Simulation summary

1. β-gallium(III) oxide, Ca–Be complex (CaGa–BeGa), charge 0, on the Ga site with 4 O at 1.84 to 1.87 Å and the Ga site with 6 O at 1.94 to 2.08 Å, atom: Ca with 6 O at 2.15 to 2.43 Å, part of the defect: PBEsol ΔSCF on r2SCAN geometries (remark: such values missed their lab check, which had only other elements) Ca 2p core-level binding energy shift relative to substitutional Ca on the Ga site in charge state -1 1.00 eV
2. rhombohedral perovskite LAO, Si–Ca complex (SiAl–CaLa), charge 0, atom: Ca with 12 O at 2.49 to 2.88 Å, part of the defect: HSE06 ΔSCF on r2SCAN geometries (remark: such values missed their lab check, which had only other elements) Ca 2p core-level binding energy shift relative to substitutional Ca on the La site in charge state -1 0.11 eV
3. gallium nitride, F–Ca complex (F$_\text{i}$–Ca$_\text{Ga}$), charge -2, atom: Ca with 1 F at 2.08 Å and 4 N at 2.23 to 2.34 Å, part of the defect: HSE06 ΔSCF on r2SCAN geometries (remark: such values missed their lab check, which had only other elements) Ca 2p core-level binding energy shift relative to substitutional Ca on the Ga site in charge state -1 -0.41 eV
4. bixbyite yttria, Ca–Al complex (CaY–AlY), charge -1, on the Y site with 6 O at 2.25 to 2.33 Å, atom: Ca with 6 O at 2.28 to 2.57 Å, part of the defect: HSE06 ΔSCF on r2SCAN geometries (remark: such values missed their lab check, which had only other elements) Ca 2p core-level binding energy shift relative to substitutional Ca on the Y site in charge state -1 0.25 eV